Calculated properties

## EtCOOH adsorbed on dried amorphous SiO2, with strained, exposed Si and 1.4 free OH per nm², coverage 0.69 per nm², intact
ωB97M-V//r²SCAN+rVV10 results
remark: the same calculation in r2SCAN+rVV10 missed its lab check; one small patch, and a learned potential made the glass; the surface is metastable, as it has a lower form; at best metastable, as a reacted form is lower in r2SCAN+rVV10
energy of adsorption, negative when adsorption is favorable: -1.55 eV